Calculated properties

r²SCAN+D3(BJ)-ATM predicts that Zn4TeSe3 [P-43m] has a ΔHf of -0.74 eV per atom. r2SCAN meta-GGA gives Al6P2AsSb3 [P3m1] a ΔHf of -0.41 eV per atom.